When AlB3N4 [Imm2] is calculated with GLLB-SC, the CBM effective mass is 0.66 m_e. We ran PW91 on Ba2LaTaO6 [R-3] (+1.5% biaxial strain in the (0001) plane) and found that its CBM effective mass is 0.81 m_e. When ordered W0.5Mo0.5S0.5Te1.5 [P3m1] is calculated with DFT (PBE) (remark: doubtful: the gap is so narrow that the bands may be inverted), the CBM effective mass is 0.83 m_e. We ran optB88-vdW on ordered Hf0.25Zr0.75O2 [Pmmm] (at 6 GPa) and found that its CBM effective mass is 0.81 m_e. We ran DFT-LDA on MgHfO3 [Cm] and found that its CBM effective mass is 1.56 m_e. When Ag2TiWO6 [R3] is calculated with LDA+U (remark: doubtful), the CBM effective mass is 1.42 m_e. We ran GLLB-SC on ordered WS1.5Se0.5 [P3m1] (+1% uniaxial strain along [11-20]) (remark: doubtful) and found that its CBM effective mass is 0.52 m_e. When ordered Ga0.5Al0.5As [Cm] is calculated with DFT (PBEsol) (remark: doubtful), the CBM effective mass is 0.19 m_e. We ran PBE+D3(BJ) on ZrF4 (zirconium fluoride) [Ccce] (at 6 GPa) (remark: doubtful) and found that its CBM effective mass is 3.58 m_e. We ran r2SCAN meta-GGA on ordered NaBr0.75Cl0.25 [Pm-3m] (-1% biaxial strain in the (001) plane) and found that its CBM effective mass is 0.34 m_e. We ran DFT (PBE) on ordered Ge0.25Si0.75O2 [Cmmm] (-2.25% uniaxial strain along [010]) and found that its CBM effective mass is 0.41 m_e. When Li2NbOF5 [P31] is calculated with DFT (PBE), the CBM effective mass is 8.89 m_e. We ran DFT (PBE) on Ba3Ti2SnO9 [Cmmm] and found that its CBM effective mass is 2.43 m_e. We ran DFT (PBEsol) on BAl2P2As [Imm2] (remark: doubtful) and found that its CBM effective mass is 0.33 m_e. When GaP (gallium(III) phosphide) [R-3m] (at 4 GPa) is calculated with r²SCAN+D3(BJ), the CBM effective mass is 0.29 m_e. Measurements on GaP (zincblende, F-43m) at ambient pressure find an electron mass of 0.35 m_e (X minimum). We ran DFT (PBEsol) on HfO2 [P42/nmc] (-1.2% biaxial strain in the (100) plane) and found that its CBM effective mass is 0.77 m_e. When ordered KTa0.5Nb0.5O3 [R3m] (at 6 GPa) is calculated with GLLB-SC, the CBM effective mass is 0.52 m_e. When wurtzite tin monocarbide (+1.5% biaxial strain in the (0001) plane, other dimensions held) is calculated with GLLB-SC, the CBM effective mass is 0.07 m_e. When Pb2ZrHfO6 [P4mm] is calculated with DFT (PBEsol), the CBM effective mass is 0.32 m_e. When ordered Ga0.75Al0.25P [Amm2] (at 4.5 GPa) is calculated with DFT (PBEsol) (remark: doubtful), the CBM effective mass is 0.41 m_e. We ran DFT (PBEsol) on Cd5ZnS5Se [P31m] and found that its CBM effective mass is 0.11 m_e. When KHfAsCl2 [P-6m2] is calculated with LDA (VWN) (remark: doubtful), the CBM effective mass is 1.51 m_e. When GaAlO3 [R3c] is calculated with DFT-LDA, the CBM effective mass is 0.32 m_e. We ran DFT-LDA on GaAl2P3 [I-4m2] (+2% biaxial strain in the (100) plane, other dimensions held) (remark: doubtful) and found that its CBM effective mass is 0.34 m_e.